* Tl3Pr2PmS6 in C2/m: r2SCAN+rVV10 (remark: 4f levels left out) calculated least direct gap 2.35 eV, calculated band gap with spin-orbit coupling 1.73 eV, calculated least direct gap with spin-orbit coupling 2.18 eV
* MgP6N12H4 in Cmce: r2SCAN meta-GGA shear modulus 89.3 GPa, Young's modulus 212 GPa, Poisson ratio 0.19, density 2.89 g/cm³, hydrostatic bulk modulus 110 GPa, universal anisotropy index 0.27
* CsK2Ag3P2 in R-3m: r2SCAN+rVV10 field gradient Vzz (Cs) -4.33 ×10²¹ V/m², field gradient's asymmetry (Cs) 0.00, quadrupole coupling size (Cs) 0.359 MHz, highest NQR line (Cs) 0.077 MHz, field gradient Vzz (K) 0.36 ×10²¹ V/m², field gradient's asymmetry (K) 0.00
* TiCoIrZn in F-43m: r2SCAN meta-GGA states at the Fermi level 0.27 per eV per atom